Computed values

Calculations on InAlSb2 (space group Pna21) with r²SCAN+rVV10 yield a calculated energy band gap of 1.0 eV.

Calculations on Mo3K6RbO13 (space group P-1, No. 2) with r²SCAN+U yield a calculated energy band gap of 1.9 eV.

With r²SCAN, we obtain for ordered AuIn0.5Al1.5 (space group R-3m, No. 166) a calculated energy band gap of 0.0 eV.

With r²SCAN+rVV10, we obtain for MgCd7Te8 (space group F-43m) a calculated energy band gap of 1.4 eV.

With r²SCAN, we obtain for La2SnF8 (space group R-3m) a calculated energy band gap of 4.0 eV.

With HSE, we obtain for AlNdCaO4 (space group Cmmm, No. 65) (remark: 4f levels left out) a calculated energy band gap of 4.7 eV.

Calculations on NbAcO4 (space group I-4, No. 82) with HSE yield a calculated energy band gap of 5.8 eV.

With GGA-PBEsol, we obtain for Co5Zr3Si (space group P-3m1, No. 164) a calculated energy band gap of 0.0 eV.

Calculations on niobium(IV) chloride (space group C2/m, No. 12) with G0W0 with spin-orbit coupling yield a calculated energy band gap of 2.5 eV.

Calculations on NaZnGe (space group P4/nmm) with r²SCAN yield a calculated energy band gap of 0.0 eV.

Calculations on AgCr2F7 (space group Imma) with HSE yield a calculated energy band gap of 3.2 eV.

With HSEsol, we obtain for Pt2OS (space group P-4m2) a calculated energy band gap of 1.3 eV.

Calculations on Sn16ThCa15O48 (space group R3, No. 146) with B3LYP yield a calculated energy band gap of 2.0 eV.

With DD-r²SCANH with spin-orbit coupling, we obtain for Ba24Ir(BO3)8P7 (space group P-3m1) a calculated energy band gap of 2.4 eV.

Calculations on Ca3BiI3 (space group Pmmm) with DD-RSH-CAM with spin-orbit coupling yield a calculated energy band gap of 2.0 eV.

With HSE, we obtain for W3Mg4TeO16 (space group P2, No. 3) a calculated energy band gap of 4.7 eV.

With r²SCANh, we obtain for SnCd8Mg7Si16P32 (space group P2, No. 3) (nonmagnetic calculation) a calculated energy band gap of 0.8 eV.

Calculations on La7Cu8RhO16 (space group P-1) with r²SCANh yield a calculated energy band gap of 2.8 eV.

Calculations on AlCa3LiAs2S2 (space group R3m, No. 160) with HSE yield a calculated energy band gap of 1.1 eV.

Calculations on TcEuO3 (space group Pnma, No. 62) with HSE yield a calculated energy band gap of 1.2 eV.

With r²SCAN+rVV10, we obtain for selenious anhydride (space group Pbca, No. 61) a calculated energy band gap of 2.5 eV.

With HSE, we obtain for In2Mn3Cl8 (space group C2/m, No. 12) a calculated energy band gap of 4.1 eV.

Calculations on Al5Cr2V5O18 (space group P-1) with r²SCANh yield a calculated energy band gap of 1.9 eV.

Calculations on BaYAuTe3 (space group Cmcm) with HSE yield a calculated energy band gap of 1.2 eV.

With r²SCAN, we obtain for Na2GeTeO6 (space group R3) a calculated energy band gap of 3.8 eV.

Calculations on Al3In4LiAs6Te2 (space group P-4m2, No. 115) (start: r²SCAN) with GW (G0W0@r²SCAN) yield a calculated energy band gap of 1.7 eV.

Calculations on trihafnium tetranitride (space group Fd-3m, No. 227) with r²SCANh yield a calculated energy band gap of 1.9 eV. When Hf3N4 (cubic Th3P4 type, I-43d) is measured, the band gap is 1.8 eV (nearly direct; spectroscopy combined with theory, soft X-ray spectroscopy).

Calculations on AlRhTe4 (space group P2/m) with HSE yield a calculated energy band gap of 0.0 eV.

Calculations on CaLa2ZrO6 (space group P21/c) with HSE yield a calculated energy band gap of 6.1 eV.

Calculations on CaBa4SiOTe2 (space group I4/mcm, No. 140) with r²SCAN+rVV10 yield a calculated energy band gap of 1.0 eV.

Calculations on Bi4Rh (space group Fddd, No. 70) with r²SCAN+rVV10 yield a calculated energy band gap of 0.0 eV. Measurements on Bi4Rh (hexagonal) find a band gap of 0 eV (a metal, no gap).

Calculations on AlP (space group Pbca) (start: r²SCAN) with GW (G0W0@r²SCAN) yield a calculated energy band gap of 3.2 eV. Experiment gives AlP (zincblende, F-43m) a band gap of 2.4 eV (indirect).